{"formula": "copper palladium chloride (Cu2PdCl4)", "sg": "P-1, No. 2", "xc": "HSEsol", "formation energy from the elements [eV atom⁻¹]": -0.63}
{"formula": "intermetallic BaPd2Zn3", "sg": "P6/mmm, No. 191", "xc": "r²SCAN", "formation energy from the elements [eV atom⁻¹]": -0.48}
{"formula": "sodium hafnium fluoride (Na2HfF6)", "sg": "Fddd, No. 70", "case": "ion: Na, by: vacancy", "xc": "the learned potential PET-MAD (on structures that it relaxed and DFT didn't)", "MLIP energy barrier for sodium migration via the vacancy mechanism [eV]": 0.15, "3D percolation barrier for sodium vacancy hopping, computed with a machine-learning force field (MLFF) [eV]": 0.29}
{"formula": "intermetallic Mg2Hf8Re3Rh7", "sg": "R3m, No. 160", "xc": "GGA-PBE", "formation energy from the elements [eV atom⁻¹]": -0.71}
{"formula": "intermetallic Tc2OsRh2", "sg": "R3m, No. 160", "xc": "r²SCAN", "bulk modulus [GPa]": 326}
{"formula": "plutonium ruthenium silicide (PuRu2Si2)", "sg": "I4/mmm, No. 139", "xc": "r²SCAN", "mean atomic volume [Å3/atom]": 16.9}
{"formula": "H2OI3Cl", "sg": "P21, No. 4", "xc": "PBE+D3", "formation energy from the elements [eV atom⁻¹]": -0.47}
{"formula": "CrFe2Co2B5", "sg": "P21/m", "xc": "r²SCAN", "mean atomic volume [Å3/atom]": 8.0}
{"formula": "sodium chromium molybdenum sulfide (Na2CrMoS4)", "sg": "P3m1, No. 156", "xc": "r²SCAN", "maximum on-site magnetic moment [μ_B]": 2.75}
{"formula": "intermetallic Lu2MnPt2", "sg": "Immm, No. 71", "xc": "r²SCAN, harmonic", "lowest Γ-point optical phonon frequency (r2SCAN, negative if imaginary) [1/cm]": 94, "max. phonon frequency at q = 0 (r2SCAN, without NAC) [1/cm]": 247, "r2SCAN frequency of the softest cell-doubling mode (imaginary shown as negative) [1/cm]": 60, "softest unstable phonon frequency calculated with the r2SCAN functional (negative, or 0 if there is none) [1/cm]": 0, "highest phonon frequency calculated with r2SCAN [1/cm]": 264, "mean phonon wavenumber at the r²SCAN level [1/cm]": 114}
{"formula": "YSI", "sg": "Pmmn, No. 59", "xc": "r²SCAN+rVV10", "mean atomic volume [Å3/atom]": 34.0}
{"formula": "RbK2As7", "sg": "P-1", "xc": "r²SCAN+rVV10", "mean atomic volume [Å3/atom]": 32.2}